Simulation summary

At the Boltzmann equation in the hybrid HSE06 level, Mn2BaO4 [P2_1/m] (remark: without scattering by spins) shows a highest-to-lowest directional ratio of lattice thermal conductivity κl at room temperature obtained by solving the BTE with HSE06 of 3.62, a min. principal κL (300 K, BTE, HSE06) of 2.75 W/mK, an average κL at room temperature (HSE06, BTE) of 5.29 W/mK and a HSE06 mean lattice thermal conductivity κ_lat at room temperature including boundary scattering in 20 nm grains of 3.51 W/mK.
According to Boltzmann equation in the hybrid HSE06, MoVCrO7 [P-1] (remark: without scattering by spins) has a highest-to-lowest directional ratio of lattice thermal conductivity κl at room temperature obtained by solving the BTE with HSE06 of 1.52, a min. principal κL (300 K, BTE, HSE06) of 2.92 W/mK and an average κL at room temperature (HSE06, BTE) of 3.55 W/mK.
At the Boltzmann equation in the hybrid HSE06 level, LiNi3O4 [C2/m] (remark: without scattering by spins) shows a highest-to-lowest directional ratio of lattice thermal conductivity κl at room temperature obtained by solving the BTE with HSE06 of 1.39, a min. principal κL (300 K, BTE, HSE06) of 7.97 W/mK, an average κL at room temperature (HSE06, BTE) of 9.69 W/mK and a HSE06 mean lattice thermal conductivity κ_lat at room temperature including boundary scattering in 20 nm grains of 3.97 W/mK.
At the Boltzmann equation in the hybrid HSE06 level, LiCa2FeN2 [P42/mnm] (remark: without scattering by spins) shows a highest-to-lowest directional ratio of lattice thermal conductivity κl at room temperature obtained by solving the BTE with HSE06 of 1.24, a min. principal κL (300 K, BTE, HSE06) of 7.03 W/mK and an average lattice thermal conductivity at room temperature (HSE06) of 8.15 W/mK.
According to Boltzmann equation in the hybrid HSE06, Cr3AlMg2S8 [R-3m] (remark: without scattering by spins) has a highest-to-lowest directional ratio of lattice thermal conductivity κl at room temperature obtained by solving the BTE with HSE06 of 1.10, a min. principal κL (300 K, BTE, HSE06) of 18.14 W/mK and an average lattice thermal conductivity at room temperature (HSE06) of 19.3 W/mK.
At the Boltzmann equation in the hybrid HSE06 level, CoSnB2O6 [R-3] (remark: without scattering by spins) shows a highest-to-lowest directional ratio of lattice thermal conductivity κl at room temperature obtained by solving the BTE with HSE06 of 1.36, a min. principal κL (300 K, BTE, HSE06) of 10.84 W/mK and an average lattice thermal conductivity at room temperature (HSE06) of 13.47 W/mK.
According to Boltzmann equation in the hybrid HSE06, Sn2GeSi [I-42d] has a highest-to-lowest directional ratio of lattice thermal conductivity κl at room temperature obtained by solving the BTE with HSE06 of 1.05, a min. principal κL (300 K, BTE, HSE06) of 59.80 W/mK, a mode-averaged phonon linewidth normalized by frequency at room temperature with the HSE06 hybrid functional of 0.4 % and an average κL at room temperature (HSE06, BTE) of 61.89 W/mK.
At the Boltzmann equation in the hybrid HSE06 level, Mn4CaO8 [P-1] (remark: without scattering by spins) shows a highest-to-lowest directional ratio of lattice thermal conductivity κl at room temperature obtained by solving the BTE with HSE06 of 2.81, a min. principal κL (300 K, BTE, HSE06) of 4.42 W/mK, an average κL at room temperature (HSE06, BTE) of 8.91 W/mK and a HSE06 mean lattice thermal conductivity κ_lat at room temperature including boundary scattering in 50 nm grains of 5.3 W/mK.
At the Boltzmann equation in the hybrid HSE06 level, V2Zn2CuO8 [P-1] (remark: without scattering by spins) shows a highest-to-lowest directional ratio of lattice thermal conductivity κl at room temperature obtained by solving the BTE with HSE06 of 1.98, a min. principal κL (300 K, BTE, HSE06) of 3.63 W/mK and an average lattice thermal conductivity at room temperature (HSE06) of 5.53 W/mK.
At the Boltzmann equation in the hybrid HSE06 level, alpha-FeSO4 [Cmcm] (remark: without scattering by spins) shows a highest-to-lowest directional ratio of lattice thermal conductivity κl at room temperature obtained by solving the BTE with HSE06 of 1.53, a min. principal κL (300 K, BTE, HSE06) of 3.06 W/mK and an average κL at room temperature (HSE06, BTE) of 3.81 W/mK.
At the Boltzmann equation in the hybrid HSE06 level, AlSiO3 [P-31m] shows a highest-to-lowest directional ratio of lattice thermal conductivity κl at room temperature obtained by solving the BTE with HSE06 of 2.16, a min. principal κL (300 K, BTE, HSE06) of 43.91 W/mK, a mode-averaged phonon linewidth normalized by frequency at room temperature with the HSE06 hybrid functional of 0.5 % and an average κL at room temperature (HSE06, BTE) of 77.88 W/mK.
According to Boltzmann equation in the hybrid HSE06, MgMn2P2O8 [P-1] (remark: without scattering by spins) has a highest-to-lowest directional ratio of lattice thermal conductivity κl at room temperature obtained by solving the BTE with HSE06 of 1.58, a min. principal κL (300 K, BTE, HSE06) of 2.98 W/mK and an average κL at room temperature (HSE06, BTE) of 3.78 W/mK.
At the Boltzmann equation in the hybrid HSE06 level, Cu2YO4 [C2/c] (remark: without scattering by spins) shows a highest-to-lowest directional ratio of lattice thermal conductivity κl at room temperature obtained by solving the BTE with HSE06 of 1.17, a min. principal κL (300 K, BTE, HSE06) of 15.12 W/mK and an average lattice thermal conductivity at room temperature (HSE06) of 16.83 W/mK.
According to Boltzmann equation in the hybrid HSE06, Hg4MgTe5 [I-4m2] (remark: k-mesh untested) has a highest-to-lowest directional ratio of lattice thermal conductivity κl at room temperature obtained by solving the BTE with HSE06 of 1.31, a min. principal κL (300 K, BTE, HSE06) of 0.87 W/mK and an average κL at room temperature (HSE06, BTE) of 1.05 W/mK.
At the Boltzmann equation in the hybrid HSE06 level, Sc3AlN2 [P63/mmc] (remark: without scattering by electrons; metallic, and in good metals electrons carry most of the heat; the lattice part leaves out scattering by electrons, so may be too high) shows a highest-to-lowest directional ratio of lattice thermal conductivity κl at room temperature obtained by solving the BTE with HSE06 of 1.71, a min. principal κL (300 K, BTE, HSE06) of 7.84 W/mK and an average lattice thermal conductivity at room temperature (HSE06) of 11.56 W/mK.
At the Boltzmann equation in the hybrid HSE06+D3 level, Ge2Se3 [R-3m] (remark: without scattering by electrons; metallic, and in good metals electrons carry most of the heat; the lattice part leaves out scattering by electrons, so may be too high) shows a highest-to-lowest directional ratio of lattice thermal conductivity κl at room temperature obtained by solving the BTE with HSE06 of 4.61, a min. principal κL (300 K, BTE, HSE06) of 0.95 W/mK, an average κL at room temperature (HSE06, BTE) of 3.24 W/mK and a HSE06 mean lattice thermal conductivity κ_lat at room temperature including boundary scattering in 20 nm grains of 2 W/mK.